We ran DFT (r2SCAN) on Au1 Ca2 Pt1 (#38) and found that its a-axis lattice constant is 4.477 Å, its b-axis lattice constant is 3.955 Å, its cell length c is 10.79 Å, its D<sub>calc</sub> is 8.211 g cm⁻³, its mean nearest-neighbour distance is 2.919 Å and its separation of the closest pair of atoms is 2.812 Å.
We ran DFT (r2SCAN) on Cl<sub>Se</sub> (site 1 of 4) in Cd3 Mg1 Se2 Te2 (#156) (1-in-12 replacement) and found that its a-axis lattice constant is 4.487 Å, its cell length c is 29.19 Å, its average bond length at the dopant site (4 nearest neighbors) is 2.837 Å and its relative change in mean atomic volume is 0.997 %.
We ran DFT (r2SCAN) on La1 Ni1 O4 Sr1 (#107) and found that its a-axis lattice constant is 3.822 Å and its cell length c is 12.37 Å.
We ran DFT (r2SCAN) on Ga substituting for Si in CdSiPAs (I212121) (1 in 10) and found that its a-axis lattice constant is 5.772 Å, its b-axis lattice constant is 5.841 Å, its cell length c is 10.76 Å, its average bond length at the dopant site (4 nearest neighbors) is 2.395 Å and its relative change in mean atomic volume is 0.586 %.
When Pb substituting for Nb in 1T-NbTe2 (P-3m1) (25% Pb) is calculated with r2SCAN+D3(BJ), the a-axis lattice constant is 3.959 Å, the cell length c is 6.506 Å, the average bond length at the dopant site (6 nearest neighbors) is 3.023 Å and the relative change in mean atomic volume is 9.303 %.
When Ca<sub>Sc</sub> (site 1 of 2) in Al3 Ga1 N6 Sc2 (#99) (1-in-8 replacement) is calculated with DFT (r2SCAN), the a-axis lattice constant is 3.030 Å, the cell length c is 12.74 Å, the average bond length at the dopant site (6 nearest neighbors) is 2.248 Å and the relative change in mean atomic volume is 1.281 %.
We ran DFT (r2SCAN) on Bi1 Cu3 Se4 (#31) and found that its a-axis lattice constant is 8.034 Å, its b-axis lattice constant is 6.905 Å and its cell length c is 6.730 Å.
We ran DFT (r2SCAN) on Mn<sub>Cr</sub> in Al1 B4 Cr2 V1 (#47) (1-in-8 replacement) and found that its a-axis lattice constant is 2.935 Å, its b-axis lattice constant is 2.935 Å, its cell length c is 8.055 Å, its average bond length at the dopant site (6 nearest neighbors) is 2.149 Å and its relative change in mean atomic volume is -0.407 %.
When C2 Cu2 N2 S1 Te1 (#6) is calculated with hybrid DFT (HSE06), the a-axis lattice constant is 6.098 Å, the b-axis lattice constant is 4.169 Å, the cell length c is 7.155 Å, the D<sub>calc</sub> is 3.350 g cm⁻³, the mean nearest-neighbour distance is 1.525 Å and the mean Te NN distance is 2.035 Å.
We ran DFT (r2SCAN) on Ge<sub>Ga</sub> (site 1 of 3) in Al1 As1 Ga1 Sb1 (#8) (1-in-9 replacement) and found that its a-axis lattice constant is 18.17 Å, its b-axis lattice constant is 4.223 Å, its cell length c is 8.360 Å, its average bond length at the dopant site (4 nearest neighbors) is 2.633 Å and its relative change in mean atomic volume is 0.703 %.
When Sc substituting for Ca in CaAl2O4 (P21/m) (1 in 4) is calculated with DFT (r2SCAN), the a-axis lattice constant is 5.540 Å, the b-axis lattice constant is 3.746 Å, the cell length c is 7.033 Å, the average bond length at the dopant site (7 nearest neighbors) is 2.385 Å and the relative change in mean atomic volume is -1.036 %.
When Ga<sub>In</sub> (12-fold site) in Ce1 In5 Ir1 (#123) (1-in-20 replacement) is calculated with DFT (PBEsol), the a-axis lattice constant is 4.632 Å, the cell length c is 7.397 Å, the average bond length at the dopant site (12 nearest neighbors) is 3.203 Å and the relative change in mean atomic volume is -0.842 %.
We ran DFT (r2SCAN) on In<sub>Pb</sub> (site 1 of 3) in Pb3 Se2 Sn3 Te4 (#8) (1-in-9 replacement) and found that its a-axis lattice constant is 15.04 Å, its b-axis lattice constant is 4.466 Å, its cell length c is 12.78 Å, its average bond length at the dopant site (6 nearest neighbors) is 3.210 Å and its relative change in mean atomic volume is -1.835 %.
We ran DFT (r2SCAN) on Mo<sub>Re</sub> in O4 Rb1 Re1 (#88) (1-in-8 replacement) and found that its a-axis lattice constant is 5.896 Å, its cell length c is 12.97 Å, its average bond length at the dopant site (4 nearest neighbors) is 1.772 Å and its relative change in mean atomic volume is 0.074 %.
When HfZrTi2S8 (C2/m) is calculated with HSE06+D3, the a-axis lattice constant is 13.29 Å, the b-axis lattice constant is 3.519 Å, the cell length c is 12.19 Å, the D<sub>calc</sub> is 4.069 g cm⁻³, the mean nearest-neighbour distance is 2.444 Å and the interaxial angle β in the conventional cell is 117.1 deg.
When Rh<sub>In</sub> in chalcopyrite CuInTe<sub>2</sub> (1-in-8 replacement) is calculated with DFT (r2SCAN) (remark: doubtful: the k-mesh, or the interpolation on it, may be too coarse), the a-axis lattice constant is 6.234 Å and the cell length c is 12.18 Å.
When Br5 Cs2 Ni1 (#107) is calculated with DFT (r2SCAN), the a-axis lattice constant is 7.655 Å, the cell length c is 10.34 Å, the D<sub>calc</sub> is 3.970 g cm⁻³, the mean nearest-neighbour distance is 2.733 Å and the separation of the closest pair of atoms is 2.383 Å.
We ran DFT (r2SCAN) on Al substituting for Hg (site 1 of 2) in Hg3ZnTe4 (Amm2) (1 in 12) and found that its a-axis lattice constant is 4.549 Å, its b-axis lattice constant is 9.111 Å, its cell length c is 12.97 Å, its average bond length at the dopant site (4 nearest neighbors) is 2.656 Å and its relative change in mean atomic volume is -0.226 %.
When Hf5Si3 (P-31m) is calculated with DFT (r2SCAN), the a-axis lattice constant is 7.865 Å and the cell length c is 5.475 Å.
We ran hybrid DFT (HSE06) on O5 Si1 Ti1 Zn1 (#9) and found that its a-axis lattice constant is 7.117 Å, its b-axis lattice constant is 8.084 Å and its cell length c is 7.275 Å.
When Li1 N4 Nb1 Sc2 (#42) is calculated with DFT (r2SCAN), the a-axis lattice constant is 6.215 Å, the b-axis lattice constant is 9.043 Å and the cell length c is 6.221 Å.
When Sr<sub>Ca</sub> in Al1 Ca1 Pt1 (#129) (1-in-8 replacement) is calculated with DFT (r2SCAN), the a-axis lattice constant is 4.253 Å, the cell length c is 7.070 Å, the average bond length at the dopant site (9 nearest neighbors) is 3.289 Å and the relative change in mean atomic volume is 1.368 %.
We ran DFT (r2SCAN) on BaAuAl6 (P4/mmm) and found that its a-axis lattice constant is 4.470 Å and its cell length c is 8.493 Å.
We ran rVV10 on As1 Sb3 Te3 (#12) and found that its a-axis lattice constant is 7.463 Å, its b-axis lattice constant is 4.318 Å and its cell length c is 28.09 Å.